Simulation summary

Q: What does DFT (r2SCAN) give for the (21-31) GaNi2 surface (P63/mmc) (NSP calculation)?
A: The surface energy σ is 1.98 J m⁻².

Task: estimate the r²SCANh result for SnZn8Cu16Ge7S32 (P-42m).
Answer: calculated band gap including spin-orbit coupling 1.45 eV, crystallographic density D_x 4.43 g/cc and energy above the convex hull of competing phases 4 meV/atom

Task: estimate the DFT (r2SCAN) result for Ni3In2O8 (C2/m).
Answer: crystallographic density D_x 6.37 g/cc, energy above the convex hull of competing phases 40 meV/atom and energy of cohesion 4.50 eV per atom

Task: estimate the the study of a defect (r²SCAN, against HSE06's band edges) result for interstitial Be in Cd2Si2As3P (C2).
Answer: defect formation energy for a midgap Fermi level, minimized over the allowed atomic chemical potentials 2.76 eV and interstitial formation energy at mid-gap (elemental reference) 2.06 eV

Q: What does DFT (r2SCAN) give for Ta3YN6 (P21/m) (remark: with most of the surface rearranged)?
A: The area-weighted mean surface energy from the Wulff construction is 1.07 J m⁻², the percentage of total facet area from the dominant form in the equilibrium morphology is 37.3 %, the flatness of the Wulff construction is 1.21, the elongation of the crystal's equilibrium form is 1.49, the Wulff shape sphericity Ψ is 0.85 and the energy of formation for a particle 5 nanometres in size is -1.184 eV per atom.

Task: estimate the DFT (r2SCAN) result for Ni3ZnN (Pm-3m).
Answer: modulus of rigidity 77 GPa and Young's modulus (Y) 206 GPa

Q: What does r²SCAN+U give for the (011) Cr8GaY7Te8O48 surface (P-1) (remark: may be polar)?
A: The surface energy σ is 1.31 J m⁻².

Task: estimate the DFT (r2SCAN) result for SnPt7Si2 (I4/mmm).
Answer: calculated band gap E_g 0.00 eV

Task: estimate the DFT (r2SCAN) result for CoRaO2 (Cmcm).
Answer: bulk modulus B 77 GPa

Q: What does the study of adsorption in HSE06 (starting from r²SCAN's structures) give for the (001) beta-MoMgO4 surface (slab: large)?
A: The energy of adsorption of CO from the Heyd–Scuseria–Ernzerhof (HSE06) functional is -0.46 eV.

Task: estimate the r²SCAN+rVV10 result for the (100) surface of BaTaO2N (P4/mmm) (atoms: as cut) (remark: from the mean of two faces 3.0 eV apart).
Answer: ionization potential (semilocal DFT) 3.15 eV and CBM depth below vacuum (semi-local functional) 2.45 eV

Q: What does HSE06 with spin-orbit coupling where it matters, over all directions give for Ti4Sb2O11 (C2/c)?
A: The average electron effective mass is 1.55 m_0.